Computed values

* rock-salt RbBr: phonons at Γ and the response to a field (r²SCAN) ε_static as supplied to AMSET 4.8, effective polar-optical-phonon (POP) energy 15 meV
* CdAl4As4S(011) surface (space group Imm2): DFT-r2SCAN surface energy γ 1.01 J/m²